compound, symmetry, system, measured, functional, remark, result
Hf3Ir2CuAl3, "P-62m, #189", "(10-10) surface, 6.2 Å film", -, HSE, -, vacuum work function 4.22 eV
Y5PdCu4, "P4/mmm, #123", "(110) surface, 9.7 Å film", -, HSE, doubtful: it includes the strain energy of another functional's geometry, surface energy 1.13 J m⁻²
vysotskite (PdS), P42/m, "Zn substituting for Pd (site 3 of 3), 1 in 16", -, GAM, doubtful: it includes the strain energy of another functional's geometry, substitution energy E_sub -0.20 eV
NbSn2S6, C2/m, "sheet, 2 layers", -, r2SCAN+rVV10, -, vacuum work function 5.80 eV
VZnGa2, -, "film, in (100) orientation,, about 9 Å thick, with Mo for the outermost V", -, HSE, doubtful, vacuum work function 4.39 eV
RuCo2Al, -, "film, in (110) orientation,, about 8 Å thick", -, r²SCAN, -, vacuum work function 4.90 eV
cubic perovskite SrFeO3, Pm-3m, -, "ordered moment 2.7 μB (cubic perovskite, for Fe, spiral order, near-stoichiometric oxygen)", HISS, -, single-crystal elastic constant C44 124.5 GPa; largest single-site spin moment (m_max) 3.749 μB; polycrystalline Poisson's ratio ν (Hill average) 0.240; longitudinal sound speed in the polycrystalline material 7.555 km s⁻¹; transverse sound velocity v_t of the polycrystalline aggregate 4.420 km s⁻¹; θ_D^el 652.9 K
YPt4Ge, -, "film, in (001) orientation,, about 14 Å thick (on the ordered crystal's own axes), with Lu for the outermost Y", -, HISS, -, N(E) within ~0.2 eV of E_F 0.276 states/eV per atom
Ge2OF4, "Cc, #9", "neutral fluorine vacancy (site 4 of 4), 28-atom cell", -, HSE, doubtful, net spin magnetisation per cell 1 μB
VPtGa, "I4mm, #107", "(110) surface, 9.8 Å film", -, HSEsol, doubtful: it includes the strain energy of another functional's geometry, surface energy 2.09 J m⁻²
SrRuCoO6, "P312, #149", -, -, GGA-PBEsol, -, calculated energy gap between occupied and unoccupied states 0.016 eV
ordered Rb0.5Li0.5Br, "Immm, #71", "neutral lithium self-interstitial, 40-atom cell, from the pure elements", -, r²SCAN, doubtful, formation energy 1.43 eV
Co2C, "Pnnm, #58", "(001) surface, 7.1 Å film", -, GGA-PBEsol, -, average nearest-neighbor distance 1.852 angstrom; geometric slab thickness excluding atomic radii 5.726 angstrom; shortest interatomic distance 1.809 angstrom
TaNb3N5, "Cm, #8", -, -, PET-MAD-S 1.6 (machine-learned potential), -, VRH shear modulus G 132.2 GPa; Hill-averaged Young's modulus 339.2 GPa; highest phonon frequency at q = 0 for the cell used in the calculation 613.4 cm^-1; formation energy referenced to the I4/m phases of Ta4N5 and Nb4N5 -11.66 meV per atom; polycrystalline Poisson's ratio ν (Hill average) 0.282; longitudinal sound speed in the polycrystalline material 7.080 km s⁻¹
SiBi4Se7, "P-3m1, #164", "tellurium-on-bismuth substitution (site 1 of 2), 1 in 12", -, r²SCAN, -, calculated largest energy gap near the Fermi level 0.542 eV; calculated energy gap between occupied and unoccupied states 0.000 eV
zinc-blende CdTe, "F-43m, #216", "niobium-on-cadmium substitution, 6.25% Nb", -, LDA, "doubtful: the moment doesn't fit the electron count, so bands are partly filled on this k-mesh", net spin magnetisation per cell 2.749 μB; largest single-site spin moment (m_max) 1.524 μB